DFT results

1. C₈H₇BrO (space group Cc, no. 9): r2SCAN+rVV10 shifted to the HSE06 gap b-axis refractive index at 589 nm 1.59, principal refractive index at 589 nm (axis inclined 24° to c) 1.83, real part of the refractive index at 589 nm with the electric field 18° off the a axis 2.12
2. Ag2TiGeO5 (space group Cmc21): r2SCAN shifted to the HSE06 gap index of refraction along a at a wavelength of 589 nm 2.29, b-axis refractive index at 589 nm 2.27, index of refraction along c at a wavelength of 589 nm 2.25
3. Hg₂CeKBr₈ (space group P-1, no. 2): r2SCAN+rVV10 shifted to the HSE06 gap n (λ = 589 nm, E at 24° to b) 1.78, real part of the refractive index at 589 nm with the electric field 25° off the a axis 1.82, principal refractive index at 589 nm (axis inclined 8° to c) 1.94
4. VLi₄Br₆F (space group Cm, no. 8): r2SCAN+U+rVV10 shifted to the HSE06 gap principal refractive index at 589 nm (axis inclined 12° to c) 1.87, n (λ = 589 nm, E at 12° to b) 1.87, refractive index n for 589 nm light polarised nearly normal to the b–c plane 1.89
5. monoclinic BiSrO₃: r2SCAN shifted to the HSE06 gap principal refractive index at 589 nm (axis inclined 14° to c) 4.32, b-axis refractive index at 589 nm 4.79, real part of the refractive index at 589 nm with the electric field 49° off the a axis 4.73
6. Ga₂SrAs₂ (space group P2/m, no. 10): r2SCAN shifted to the HSE06 gap index of refraction along a at a wavelength of 589 nm 3.93, b-axis refractive index at 589 nm 4.13, refractive index along c* at a wavelength of 589 nm 4.15
7. WCs₂Se₄ (space group Pnma, no. 62): r2SCAN+rVV10 shifted to the HSE06 gap index of refraction along a at a wavelength of 589 nm 2.62, b-axis refractive index at 589 nm 2.70, index of refraction along c at a wavelength of 589 nm 2.70
8. Zn₂HgK₃F₉ (space group P-3m1, no. 164): r2SCAN shifted to the HSE06 gap ordinary index no at 589 nm (E ⊥ c) 1.53, index of refraction along c at a wavelength of 589 nm 1.54
9. AlNiMg₁₄O₁₆ (space group Pmmm, no. 47): r2SCAN+U shifted to the HSE06 gap index of refraction along a at a wavelength of 589 nm 1.75, b-axis refractive index at 589 nm 1.74, index of refraction along c at a wavelength of 589 nm 1.77
10. Ag₂Tl₂TeS₄ (space group C2/m, no. 12): r2SCAN shifted to the HSE06 gap principal refractive index at 589 nm (axis inclined 7° to c) 4.01, b-axis refractive index at 589 nm 4.69, refractive index n for 589 nm light polarised nearly normal to the b–c plane 5.26
11. C₂H₃BF₄LiN (space group P2₁/c, no. 14): r2SCAN+rVV10 shifted to the HSE06 gap principal refractive index at 589 nm (axis inclined 47° to c) 1.38, b-axis refractive index at 589 nm 1.45, real part of the refractive index at 589 nm with the electric field 40° off the a axis 1.48
12. MgAu2F8 (space group P21/c): r2SCAN shifted to the HSE06 gap b-axis refractive index at 589 nm 1.52, real part of the refractive index at 589 nm with the electric field 51° off the a axis 1.72, principal refractive index at 589 nm (axis inclined 32° to c) 1.78
13. RbCd3Br7 (space group C2/m): r2SCAN+rVV10 shifted to the HSE06 gap real part of the refractive index at 589 nm with the electric field 43° off the a axis 1.96, principal refractive index at 589 nm (axis inclined 33° to c) 2.06, b-axis refractive index at 589 nm 2.09
14. MnNiDy₂O₆ (space group P2₁/c, no. 14): r2SCAN+U shifted to the HSE06 gap principal refractive index at 589 nm (axis inclined 18° to c) 2.38, real part of the refractive index at 589 nm with the electric field 17° off the a axis 2.41, b-axis refractive index at 589 nm 2.44
15. Bi₂SeCl₂ (space group C2/m, no. 12): r2SCAN shifted to the HSE06 gap+SOC b-axis refractive index at 589 nm 2.78, real part of the refractive index at 589 nm with the electric field 21° off the a axis 3.14, principal refractive index at 589 nm (axis inclined 36° to c) 3.34
16. KAuO (space group I4/mmm): r2SCAN shifted to the HSE06 gap+SOC ordinary index no at 589 nm (E ⊥ c) 2.20, index of refraction along c at a wavelength of 589 nm 1.97